DFT results

Q: What does HSE06 give for Sr5Bi2O2 [#123]?
A: The calculated direct band gap is 1.19 eV, the calculated E_g (with SOC) is 0.63 eV and the calculated direct gap E_g,dir with spin-orbit coupling included is 0.63 eV.